- Sr₃LaBi₃ (space group No. 198): r2SCAN+rVV10 elastic constant C11 79.5 GPa, elastic constant C12 16.5 GPa, elastic constant C44 19.3 GPa
- Bi₁₂MnO₂₀ (space group No. 5): r2SCAN+U elastic constant C11 87.9 GPa, elastic constant C12 19.6 GPa, elastic constant C13 50.4 GPa, elastic constant C22 108 GPa, elastic constant C23 34.0 GPa, elastic constant C33 104 GPa
- Sc₅Au₄Sn (space group No. 123): r²SCAN per-atom electron population of the occupied Sn(5p) states 3.1, EF-referenced center of mass of the occupied Sn 5p partial DOS -3.07 eV
- MnCr₂TiO₆ (space group No. 146): r2SCAN+U m* of holes parallel to the (001) plane 6.9 m_0, c-axis hole effective mass 2.1 m_0
- BaSrSiO₄ (space group No. 11): r²SCAN bulk/shear modulus ratio 2.56, longitudinal wave velocity 4.34 km/s, vt 2.20 km/s, average sound velocity 2.46 km/s, Debye temperature 291 K, κph,min 0.77 W m⁻¹ K⁻¹
- weberite-type La₃TaO₇ (space group No. 63): GW (G₀W₀@r2SCAN) QP weight at the VBM 0.76, quasiparticle weight at the conduction band minimum 0.80
- W₆Mo₅Cr (space group No. 2): r²SCAN DOS(EF) 0.49 per eV per atom
- BaGa₂Te₂S₂ (space group No. 66): r2SCAN+rVV10 shifted to the HSE06 gap calculated absorption onset energy minus bandgap 0.63 eV, direct absorption edge (α = 10 μm⁻¹) 2.86 eV, direct contribution to the absorption coefficient at 589 nm 0.00 per μm, ideal solar cell efficiency for a 0.5 μm thick absorber with direct absorption only 5.7 %
- Ag₃ReBr₂Cl₆ (space group No. 12): r2SCAN+rVV10 Re-projected spin moment magnitude from a calculation with spin-orbit coupling 1.42 μ_B, total spin magnetic moment with spin-orbit coupling 1.94 μB per formula unit
- Cs5SbO (space group Immm): r2SCAN+rVV10 calculated Eg^dir 0.67 eV, calculated E_gap with SO coupling 0.63 eV
- Ta₂Nb₅Pd₂ (space group No. 2): r²SCAN elastic constant C45 6.3 GPa, elastic constant C46 10.2 GPa, elastic constant C56 -4.8 GPa
- silver zinc iodide (Ag₂ZnI₄) (space group No. 31): r2SCAN+rVV10 zz component of the Ag electric-field-gradient tensor in its principal axis system -2.04 ×10²¹ V/m², (Vxx − Vyy)/Vzz at the Ag site 0.30, zz component of the Zn electric-field-gradient tensor in its principal axis system 0.59 ×10²¹ V/m², (Vxx − Vyy)/Vzz at the Zn site 0.44, modulus of the zinc nuclear quadrupole coupling e²Qq/h 1.73 MHz, highest zero-field quadrupole resonance frequency of the Zn nuclei 0.501 MHz
- FeNi₁₂Sn₃ (space group No. 123): r²SCAN DOS(EF) 0.45 per eV per atom
- In₂UBr₄Cl₂ (space group No. 12): r2SCAN+U volume magnetization μ0M 0.073 T
- ordered Hf₀.₅Ti₀.₅Ir₃ (space group No. 123): r²SCAN per-atom electron population of the occupied Hf(5d) states 3.1, EF-referenced center of mass of the occupied Hf 5d partial DOS -3.34 eV, per-atom electron population of the occupied Ti(3d) states 2.8, EF-referenced center of mass of the occupied Ti 3d partial DOS -2.56 eV, per-atom electron population of the occupied Ir(5d) states 7.9, EF-referenced center of mass of the occupied Ir 5d partial DOS -3.18 eV
- Sr3Au2Al3 (space group Cmcm): r²SCAN absorptive part of the interband relative permittivity at 0.5 eV 69, absorptive part of the interband relative permittivity at 0.75 eV 42, absorptive part of the interband relative permittivity at 1 eV 30, absorptive part of the interband relative permittivity at 1.25 eV 21, absorptive part of the interband relative permittivity at 1.5 eV 16, absorptive part of the interband relative permittivity at 2 eV 10